Formula & Symmetry & Theory & Result \\
\hline
InGaSn & #69 & r2SCAN & Fermi-level DOS including spin-orbit effects 0.42 per eV per atom \\
La$_2$IrGe$_3$ & #69 & r2SCAN & Fermi-level DOS including spin-orbit effects 0.33 per eV per atom \\
La$_6$NiIr$_3$ & #11 & r2SCAN & Fermi-level DOS including spin-orbit effects 0.67 per eV per atom; binding energy per atom relative to free atoms (SOC included) 5.26 eV/atom \\
ScPd$_2$Sb & #59 & r2SCAN & Fermi-level DOS including spin-orbit effects 0.12 per eV per atom \\
LaAu$_2$Ga$_2$ & #129 & r2SCAN & Fermi-level DOS including spin-orbit effects 0.52 per eV per atom \\
Ta6W5Rh & Immm & r2SCAN & Fermi-level DOS including spin-orbit effects 0.45 per eV per atom; binding energy per atom relative to free atoms (SOC included) 7.55 eV/atom \\
RuRh$_2$Pt & #119 & r2SCAN & Fermi-level DOS including spin-orbit effects 1.13 per eV per atom; binding energy per atom relative to free atoms (SOC included) 5.44 eV/atom \\
La$_9$Co$_2$Sn$_3$ & #164 & r2SCAN & Fermi-level DOS including spin-orbit effects 0.74 per eV per atom \\